- Pt2VSi (space group P21/m, #11): PBEsol mean distance from the V site to its 8 nearest neighbours 2.658 Å